DFT results

| Crystal | Case | Theory | Remark | Shortest nonbonded distance from adsorbate F to surface Se [Å] | Largest change in Mo-F bond length on adsorption [Å] |
|---|---|---|---|---|---|
| MoF6 adsorbed on a free monolayer of WSe2 | coverage 0.66 per nm², intact | r2SCAN+rVV10 | the gap nearly closes, so it's sensitive to the cell and method | 3.28 | 0.017 |